Simulation summary

- Ga3AlP4 (P-43m, #215), Al-site Ag, atomically ordered alloy: DFT-HSE06 (remark: a charge may not be stable) maximum stable charge state 1 e
- Zr/Pd(111) (single adatom): DFT-PBEsol shortest distance to an Pd atom at the most stable adsorption site 2.38 Å, adatom z coordinate at its ground-state site, with the clean surface's topmost atom at z = 0 1.68 Å, q_Bader at the most stable adsorption site 1.39 e, magnitude of the adatom's Hirshfeld magnetic moment (spin only) at the lowest-energy site 0.00 μ_B, energy in the hcp hollow less that in the fcc hollow -0.099 eV
- GaN, defect pair of Ga-site In and Ga-site Mg, charge 0, spin 1/2, about C1 symmetry, nucleus: In with 4 N at 2.07 to 2.13 Å, part of the defect, 4.6 Å from the atom with the most spin: r²SCAN on HSE06 geometries (remark: may not be the lowest state of this charge; the cell is far too small for this state; sensitive to the k-mesh) ¹¹⁵In nuclear quadrupole coupling constant -90.6 MHz, N↑ − N↓ in the atom's Voronoi cell 0.000 electrons
- AlAs (F-43m, #216), (110)[1-10] shear loading, all other σ_ij = 0: DFT-PBEsol (remark: not checked against measurements; another distortion may set in much earlier) engineering shear strain at peak shear stress 35 %
- amorphous In-Ga-Zn oxide (In:Ga:Zn = 1:4:1), O atom (bonded to 3 Ga and 1 Zn; 2.72 Å from the defect) at interstitial H (charge -1; as a hydroxyl; nearest metals Ga at 2.4 Å, Ga at 2.5 Å, In at 2.5 Å, Ga at 3.3 Å and Ga at 3.5 Å): DFT-r2SCAN (remark: not checked against measurements; a learned potential made the glass; the structure isn't a minimum in HSE06; metals trap two of the electrons, and in HSE06 such forms are almost never as stable as charge +1; includes a lasting rearrangement of the glass; without the cell's charged background, about 0.2 eV higher per unit of positive charge; with the core hole its sign may differ) O 1s binding energy shift in the initial-state approximation, relative to the O mean in the pristine film 0.09 eV, initial-state O 1s core-level binding energy shift relative to the same atom in the defect-free structure 0.20 eV
- AlN, defect pair of Al-site Ca and Al-site Sc, +1 charge state, spin-1, near-Cs symmetry: PBEsol on HSE06 geometries net unpaired spin on all aluminum atoms combined 0.03 electrons, net unpaired spin on all calcium atoms combined 0.09 electrons, net unpaired spin on all nitrogen atoms combined 1.88 electrons, net unpaired spin on all scandium atoms combined 0.00 electrons
- ZrSi2 (Cmcm, #63), Si-site Al, most stable of the symmetry-inequivalent sites: DFT-r2SCAN Bader charge on Al 0.90 e, Al magnetic moment 0 μ_B, Ω_rel 2.1 Å³, nearest Al–Si separation 2.62 Å, nearest Al–Zr separation 2.87 Å
- cubic SrTiO3 (Pm-3m) doped with Si on 3.7% of the Ti sites (6.2×10²⁰ cm⁻³), regularly spaced neutral dopants, constrained to the pristine r2SCAN cell: DFT-r2SCAN (remark: not checked against measurements) mean lattice strain Δa/a on cell relaxation -0.231 %, linear lattice dilation per unit dopant density -3.71 Å³, theoretical strain-induced band-gap shift (dopant lattice strain only) 0.016 eV